compound; symmetry; system; functional; remark; calculated E_gap [eV]
NbIrNiZn; I-4m2, No. 119; -; HSE06; -; 0.0
KFe2IO6; R3, No. 146; -; PBEsol+DMFT; -; 3.2
WV2S2Se4; Cm, No. 8; -; PBEsol+DMFT; -; 0.0
SnZn4Te2Se3; Cm; -; HSE06; -; 1.8
LaAgF4; P4/mmm, No. 123; -; HSE06; -; 4.8
SnZn3SSe3; P3m1; -; DSH; -; 1.3
BaZrAg; P4/nmm; -; HISS+SOC; -; 0.0
Ba2RuRhSi2; P-4m2, No. 115; -; r2SCAN; doubtful: it relaxed to a cell whose proportions differ from the given one's by over 8%; 0.0
RbF2; I4/mmm; +2% uniaxial strain along [100]; r2SCAN+D4; -; 0.0
Pb2Ge2STe3; R3m, No. 160; +3.6% isotropic strain within the (0001) plane; HSE06; -; 1.1
L12 Pt3Ag; Pm-3m, No. 221; uniaxially strained by +0.8% along [001]; HSE06; -; 0.0
Al4NSb3; I-42m, No. 121; +4.5% [110] uniaxial strain, lateral dimensions fixed; r2SCAN+SOC; -; 0.2